First-principles data

Within ωB97X-D3(BJ), the Al(CH$_3$)$_2$Cl···SiH$_3$N(CH$_3$)$_2$ reactant complex on the gas-phase ligand-exchange pathway to Al(N(CH$_3$)$_2$)(CH$_3$)Cl + SiH$_3$CH$_3$ (spin-zero state) is found to have an entropy difference ΔS vs. free reactants (298 K, 1 bar) of -200.7 J/(mol K) and a net charge of the first reactant fragment from Hirshfeld population analysis of -0.29 e. Within PBEsol ΔSCF on r²SCAN+rVV10 geometries, a C atom (bonded to O and 2 C; one of 2 alike) of intact adsorbed acetylacetone (enol) on amorphous HfO$_2$ bearing 6.7 OH groups per square nanometer (at a coverage of 0.84/nm²) (remark: not checked against measurements; one small patch, and a learned potential made the glass; less sure, as electrons probably drifted into a level that the hole pulls down) is found to have a C 1s core-level shift relative to C bonded to O and 2 C in gas-phase Hacac (heavy-atom neighbors at 1.25, 1.43 and 1.50 Å) of -0.72 eV. Within r²SCAN+rVV10, a 5-atom Co cluster on the bare RuO$_2$(110) surface (most stable configuration found, no reaction with the surface) (remark: this method missed its lab check; the slab's magnetism may be an artefact) is found to have an energy gain per atom on clustering of isolated adatoms (positive if clustering is favourable) of 0.49 eV, an adatom detachment energy (one atom, final state an isolated adatom) of 0.68 eV and an average binding energy per atom of the supported cluster, free-atom reference (positive = bound) of 4.15 eV. Within r²SCAN+rVV10, one H2 molecule in amorphous MgSiO3 (at one cell's bottleneck, in a ring of 2 Mg, 2 Si and 4 O atoms, centred 1.8 Å from the nearest atom of the undisturbed glass, closest contact H to Mg 1.86 Å) (remark: a learned potential made the glass; a lower path may be missing) is found to have a hop length d over the migration barrier of 3.4 Å, a maximum displacement of any glass atom between the initial and final states of the hop of 0.2 Å, an E$_m$ of that single hop from its higher-energy site (coarser settings) of 0.69 eV and a single-hop migration barrier from the deeper site (coarser settings) of 1.18 eV. Within DFT (r2SCAN), an O atom (bonded to 2 In and 2 Zn; 3.19 Å from the defect) at interstitial H (charge -1; as a hydroxyl; nearest metals Zn at 2.5 Å, Ga at 2.8 Å, In at 2.9 Å, Zn at 3.0 Å and Ga at 3.1 Å) in a-InGaZnO$_4$ (cooling rate 270 K/ps) (remark: not checked against measurements; a learned potential made the glass; metals trap two of the electrons, and in HSE06 such forms are almost never as stable as charge +1; includes a lasting rearrangement of the glass; without the cell's charged background, about 0.2 eV higher per unit of positive charge; with the core hole its sign may differ) is found to have an initial-state oxygen 1s core-electron binding energy minus its mean value in the film without defects of -0.40 eV and an initial-state ΔBE(O 1s) vs. the same atom without the defect of 0.28 eV. Within HSE06+D3(BJ)//r²SCAN+rVV10, a 2-atom aluminum cluster supported on bare β-Si$_3$N$_4$(0001) (most stable configuration found, no reaction with the surface) (remark: the same calculation in r2SCAN+rVV10 missed its lab check; the surface is metastable, as it has a lower form) is found to have an average binding energy per atom of the supported cluster, free-atom reference (positive = bound) of 4.43 eV. rutile TiO2 with 1 Mg for Ti and 2 interstitial H in 8 formula units (lowest arrangement found, stress-free, space group Cm, the ideal rutile cell's axes a ≤ b) was studied in PBEsol on r²SCAN+rVV10 geometries (remark: not checked against measurements), where its average Born effective charge of O along the a axis equals -2.61 e, its bb component of the Born effective charge tensor averaged over O sites equals -2.66 e, its average c-axis Born charge of oxygen equals -3.19 e, its average Born effective charge of H along the a axis equals 0.78 e, its bb component of the Born effective charge tensor averaged over H sites equals 0.54 e and its average c-axis Born charge of hydrogen equals 0.41 e. The reaction H* + H* → H2(g) (recombinative desorption) at neighbouring atoms of two dimers in one row (Si-H and Si-H) on otherwise clean Si0.5Ge0.5(001)-2×1, strained to the lattice of Si (−2.0%) (2.36 nm² cell) was studied in transition-state theory on HSE06-D3(BJ)//r²SCAN+rVV10 (remark: r2SCAN+rVV10 missed its lab check on barriers; a higher saddle may lie on the way; its electronic state is in doubt; one random arrangement of the alloy), where its log k (base 10, s⁻¹), 400 °C equals -6.0, its log k (base 10, s⁻¹), 600 °C equals -1.3, its log k (base 10, s⁻¹), 800 °C equals 1.6 and its log k (base 10, s⁻¹), 1000 °C equals 3.6. Zirconium replacing titanium in B1 titanium monocarbide was studied in DFT (PBEsol) (remark: not checked against measurements), where its defect relaxation volume equals 6.1 Å3, its formation energy sensitivity to equibiaxial tensile strain in the (001) plane, ∂E$_{form}$/∂ε equals -159 meV/% and its formation energy change per unit tensile strain under [100] uniaxial stress equals -65 meV/%. the gas-phase electron-impact dissociative ionization e + RuO$_4$ → RuO$_3$⁺ + O + 2e was studied in r²SCAN-D4//ωB97X-D3(BJ) (remark: not checked against measurements; the double hybrid and the other functionals disagree), where its thermochemical onset at 0 K equals 15.13 eV. an O vacancy in a stack of monoclinic ZrO2(010) between TiN(001) electrodes with 5.5 more O per nm² (2.0 Å from the electrode's outer plane at interface 2, at a site bonded to 1 Ti + 2 Zr, 9.2×10¹³ per cm²) was studied in DFT (r2SCAN) (remark: one site in one model; the defect moves or rebonds away from this site), where its Bader electron transfer from the defect to the electrode equals 0.99 and its shortest distance d(Ti–Zr) across the vacancy site equals 3.51 Å. Within optB88-vdW//rev-vdW-DF2, the reaction cyclo[C(CHCH)CHCHCHCHCH]* + O* → cyclo[C(CHCH)CCHCHCHCH]* + OH* on Ru(10-15) (remark: not checked against measurements) is found to have a ΔE$_r$ (each adsorbed species calculated separately) of 0.38 eV. gaseous GeCl3(NHMe) (name: trichloro(methylamino)germane) was studied in ωB97M-V without VV10//ωB97X-D3(BJ) (remark: not checked against measurements), where its rotationally averaged electronic polarisability in the static limit equals 13.6 Å3. Within DFT (r2SCAN), glide by [001] on the (010) slip plane of PtSi (platinum silicide) (Pnma, No. 62) (1.80 Å gap between the atomic planes sheared past each other, unit cell with b < a < c) (remark: not checked against measurements) is found to have a γ$_{us}$ (normal relaxation only) of 1620 mJ/m², a fractional slip displacement at the energy maximum, relaxed only along the plane normal of 0.25 and an ideal shear strength (atoms relaxed only normal to the slip plane) of 18.84 GPa. A defect pair of carbon replacing oxygen and carbon replacing oxygen in α-quartz silicon dioxide (P3$_2$21, No. 154) (spin-1/2 center with charge +1 and roughly C1 symmetry) was studied in PBEsol on HSE06 geometries (remark: this charge is never the stable one), where its integrated spin density summed over all C sites equals 0.53 electrons, its integrated spin density summed over all O sites equals 0.18 electrons and its integrated spin density summed over all Si sites equals 0.29 electrons. Within r²SCAN+rVV10, a w-GaN(0001) capacitor (W(110) electrodes, shorted, V = 0) (8 cation planes thick, bcc W strained to fit the film, single domain, at the interface that the polarization points away from) (remark: not checked against measurements; an interface reacted) is found to have a distance between the film's outermost cation plane and the first electrode plane of 2.42 Å, an interface-plane rumpling on the electrode side of 0.35 Å, an electrode Bader charge (half nearest the interface) of 7.37 e/nm², an average Bader charge per N atom in the film's outermost N layer of -1.51 e and a Δz$_{max}$ of the film's N beyond its outermost cations of 2.56 Å. A surface Mo atom (bonded to 10 Mo, and to N of the adsorbate; level with the adsorbate-free surface's top heavy atom; one of 3 alike) beside intact adsorbed N2O on adsorbate-free Mo (110) facet (at a coverage of 0.89/nm²) was studied in r²SCAN+rVV10 (remark: at best metastable, as a reacted form is lower), where its minimum bond distance r$_{min}$(Mo–Mo) equals 2.65 Å, its longest Mo–Mo bond length equals 3.42 Å and its d(Mo–N_ads) equals 2.08 Å. the gas-phase dissociative ionization e⁻ + MoCp2H2 → MoCp2H + H⁺ + 2 e⁻ was studied in ωB97M-V//ωB97X-D3(BJ) (remark: not checked against measurements), where its thermochemical onset at 0 K equals 16.22 eV. the surface step WCl$_2$* + H* ⟶ WCl* + HCl* on tetragonal WSi$_2$(112) terminated by Si was studied in optB88-vdW//rev-vdW-DF2 (remark: this method puts whole depositions too far uphill), where its ΔE$_r$ (each adsorbed species calculated separately) equals 1.47 eV. Within r²SCAN+rVV10, polar o-ZrO$_2$ with 6.25% of the cations replaced by Ti (biaxially strained (+3%) (111) film, single Zr$_{30}$Ti$_2$O$_{64}$ SQS, coherent polarization reversal, O-crossing path through Pbcm (cation planes traversed)) (remark: the polar phase is strongly distorted) is found to have a mean anion–cation relative displacement of 0.858 Å and an effective charge of an anion over its travel of -2.03 e. An O atom (bonded to 2 Ga and 1 Zn at 1.87 to 1.88 Å) in non-crystalline Ga-Zn oxide of metal composition Ga:Zn = 5:1 (pristine, quenched model 2) was studied in HSE06 on r²SCAN geometries (remark: such values missed their lab check; a learned potential made the glass), where its NQCC C_Q for ¹⁷O equals 5.60 MHz. Zirconium replacing magnesium in MgO (magnesia) (lowest formation energy configuration for each q) was studied in DFT (r2SCAN) (remark: the supercell may bias an open shell's anisotropy; not checked against measurements), where its minimum dE_f/dε over defect orientations for biaxial tensile strain in the (001) plane, q = +1, E$_F$ at the VBM equals -174 meV/%, its largest (most positive) strain derivative of the formation energy among defect orientations, (001) biaxial tension, charge state +1, Fermi level at the valence band maximum equals -124 meV/%, its rate of change of the formation energy with uniaxial-stress tensile strain along [110], q = +1, Fermi energy at the valence band edge, lowest value over orientations equals -83 meV/% and its max. dE_f/dε over orientations (uniaxial stress ∥ [110], tensile ε > 0, q = +1, E$_F$ = E$_{VBM}$) equals -59 meV/%. Within RPBE//r²SCAN+rVV10, the reaction Cl(g) → Cl(surface) on Cu(111) + 9.1 Cl/nm² (adsorbed on the bare surface) (0.66 nm² surface cell) (remark: r2SCAN+rVV10 missed its lab check) is found to have a mean energy change of the reaction on going from zero to this coverage of -2.34 eV. Tungsten replacing aluminum in AlN (aluminum nitride) (charge +3, atom: N with 1 W at 1.88 Å and 3 Al at 2.02 Å, 1.9 Å from the defect) was studied in HSE06 ΔSCF on r²SCAN geometries (remark: such values missed their lab check), where its N 1s core-level binding energy shift from the defect-free crystal equals 3.04 eV.